Simulation summary

Calculations on SrO$_3$ in #41 (on the lattice of CaO3) with DD-r2SCANH yield a calculated direct band gap of 6.441 eV.
With PBEsol+D3(BJ)+SOC, we obtain for ordered In$_{0.25}$Al$_{0.75}$P$_{0.5}$Sb$_{0.5}$ in #160 a calculated direct band gap of 0.334 eV.